Computed values

[r2SCAN] CsPbICl2 (space group P4/mmm, tetragonal): ΔEf = -1.6 eV atom⁻¹
[PBE] Cu3In2AlO6 (space group C2/m): bulk modulus K = 134 GPa